Computed values

* OsRuN4 [P2/m], m/n superlattice, m = 1, n = 1: HSEsol volume 9 Å³/atom
* BaSrAu2Si2 [P-6m2], m/n superlattice, m = 2, n = 2: DFT (r2SCAN) volume 26 Å³/atom